r2SCAN+rVV10 predicts that rutile-phase TiO2 containing 4 Al and 4 Sb in place of Ti atoms per 8 formula units (most stable configuration found, cell and ions fully relaxed, P-421m symmetry) (remark: not checked against measurements) has a mean bond distance around Al of 1.916 angstrom, a minimum first-shell bond length R_min of Al of 1.900 angstrom, an Al-site ECoN of 6, a maximum displacement d_max of Al from its ideal site of 0.04 angstrom, a mean bond distance around Sb of 1.976 angstrom and a minimum first-shell bond length R_min of Sb of 1.943 angstrom. harmonic transition-state theory on optB88-vdW//rev-vdW-DF2 predicts that the reaction Ru(cymene)(chd)* → Ru(cyclo[C(CH(CH3)2)CHCHC(CH2)CHCH])(chd)* + H* on Ru(0001) precovered with 10.1 H per nm² (1.59 nm² cell, chd: 1,3-cyclohexadiene, cymene: p-cymene) (remark: the same calculation in rev-vdW-DF2 missed its lab check on clean surfaces' barriers; the search may have missed a lower arrangement of the layer; any barrier to entering the layer is left out; may be too fast, as any rise to the separated fragments isn't counted) has a log₁₀ of the reaction probability per gas-surface collision at 300 °C, without blocking by the layer of 0.0. r2SCAN+rVV10 with HSE06 band edges gives Sb substituting for Ge in alpha-GeSe in Pnma, #62 (Δμ_i = 0 for all elements, relative to the elemental phases) (remark: not checked against measurements) a midgap formation energy of 0.41 eV and a lowest-formation-energy charge state at midgap of 1 e. DFT (r2SCAN) predicts that Ga on Ge's site in GeSi3 in P-4m2 (an ordered alloy) (remark: may be far off, from a poor partition) has a QTAIM charge of the Ga atom with the defect in the -1 charge state of 0.18 e. binary-encounter-Bethe (BEB) theory on Hartree-Fock orbitals with an ωB97M-V threshold predicts that gaseous LuH (name: lutetium monohydride) (remark: not checked against measurements; Hartree-Fock's electronic state may differ from DFT's) has a σ_ion (total, electron impact, 50 eV) of 6.15 Å², a σ_ion (total, electron impact, 70 eV) of 5.99 Å², a σ_ion (total, electron impact, 100 eV) of 5.54 Å², a σ_ion (total, electron impact, 200 eV) of 4.31 Å², a σ_ion (total, electron impact, 500 eV) of 2.74 Å² and a σ_ion (total, electron impact, 1000 eV) of 1.82 Å². rev-vdW-DF2 gives dissociation of adsorbed SiI3CH3 into SiI2CH3* and I* on Si-terminated TaSi2(10-12) (remark: this method missed its lab check) an activation energy from the adsorbed reactant of 0.29 eV and an apparent activation energy relative to the gas-phase reactant of -0.38 eV. DFT (r2SCAN) predicts that N_O in amorphous In-Ga-Zn-O (In:Ga:Zn = 5:1:6) (oxygen site, original nearest neighbors: Ga 1.84 Å, In 2.06 Å, In 2.16 Å) (remark: a learned potential made the glass; not checked against measurements, and a related check on crystals missed; one site in one model) has a (-/+) thermodynamic transition level above the valence band edge of 0.44 eV. HSE06 on r2SCAN+rVV10 geometries predicts that wurtzite AlN with In on 16.7% of the cation sites ((0001) film at -3% biaxial strain, one quasi-random Al40In8N48 cell, uniform polarization reversal through the layered hexagonal structure) (remark: not checked against measurements) has a polarization switching barrier of 710.7 meV per formula unit. RPBE//rev-vdW-DF2 gives SiI2* on Si-terminated t-MoSi2(112) (remark: the same calculation in rev-vdW-DF2 missed its lab check on binding energies; a pose with a barely broken bond is lower; some starts fell apart, so it may be short-lived) a harmonic ΔG_ads at 200 °C, 10 Pa of -0.09 eV, a harmonic ΔG_ads at 300 °C, 10 Pa of 0.18 eV and a harmonic ΔG_ads at 400 °C, 10 Pa of 0.45 eV. ωB97M-V//r2SCAN+rVV10 gives the reaction O-H* + HfCp(NMe2)3 → O-Hf(C5H5)(NMe2)2* + HNMe2 (HfCp(NMe2)3 = (cyclopentadienyl)tris(dimethylamido)hafnium) at a full inhibitor layer of methanethiol (bound by MeSH + OH* → CH3S* + H2O; 3.3 per nm²), less one molecule per cell, on a-HfO2 (6.7 OH/nm²) (cell footprint 1.19 nm²) (remark: not checked against measurements; a spectator ligand has slipped on or left its metal; one patch of a glass that a learned potential made) a ΔE_r for forming the adsorbed products from the non-interacting reactants of -1.55 eV. r2SCAN with semicore states predicts that an O atom (bonded to 3 In and 1 Zn at 2.11 to 2.19 Å) in amorphous multicomponent oxide with In, Ga and Zn cations in a mole ratio of 4:1:1 (undefected host, quenched structure no. 1) (remark: such values missed their lab check; a learned potential made the glass; the sign means little, as η is near 1) has a ¹⁷O quadrupolar coupling constant C_Q of 1.82 MHz. LAK on r2SCAN geometries gives an O atom (bonded to 2 Ga; 2.30 Å from the defect) at an O vacancy holding two H (charge +2; as one H on metal and a hydroxyl; the missing O was bonded to 2 In and 2 Zn; nearest metals In at 1.9 Å, In at 2.1 Å, Zn at 2.4 Å, Zn at 3.1 Å and Ga at 3.6 Å) in low-density a-InGaZnO4 (ρ = 5.53 g/cm³) (remark: such values missed their lab check; a learned potential made the glass) a ¹⁷O quadrupolar coupling constant C_Q of -5.49 MHz. r2SCAN+rVV10 gives the reaction Al* + F* + Si(CH3)3(OCH3)(g) → Al(OCH3)* + SiF(CH3)3(g) at a top Al atom (originally bonded to 2 O and 2 F) on F-covered amorphous Al2O3 (7.2 F atoms/nm²) (simulation cell with a 1.11 nm² cross-section parallel to the surface) (remark: not checked against measurements; one patch of a glass that a learned potential made; the surface is metastable, as it has a lower form) a ΔE_rxn for the ligand-uptake step of -0.46 eV. B3LYP-D4/C-PCM gives the transition state in the aqueous oxidation of the Si-Si bond of SiH2(SiH3)-SiH3 (a cluster model of silicon) by H2O2 with H3O⁺ (3 further explicit waters, etchant at 1 mol/L, its parts already together, one-step oxidation; at this point: 2 Si-O bonds form, Si-Si breaks, O-O breaks and 2 H transfers) a Si–Si distance to the leaving group of 2.467 angstrom, a magnitude of the imaginary vibrational frequency of 598 1/cm, an incipient Si–O bond length of 2.599 angstrom and a forming bond–leaving group bond angle of 46 °. PBE0-D3(BJ)//ωB97X-D3(BJ) predicts that the dissociative (e,2e) reaction of gas-phase SeH(SiH3) leading to neutral Se(SiH3) and the H⁺ ion (remark: not checked against measurements) has a thermodynamic energy threshold E_thr at 0 K of 16.82 eV. RPBE ΔSCF on r2SCAN+rVV10 geometries gives a surface Si atom (bonded to 2 Si and 4 Ti, and to C of the adsorbate; level with the adsorbate-free surface's top heavy atom) beside intact adsorbed pyridine on bare C54-phase TiSi2(001) (areal coverage of 0.64 per square nanometer) (remark: its lab check passed, but had no case like this; the thin slab distorts; the surface is metastable, as it has a lower form) a Si 2p3/2 binding energy (referenced to the Fermi level, calibrated to one measured line) of 99.35 eV and a ΔE_B(Si 2p3/2) relative to the substrate line of 0.27 eV.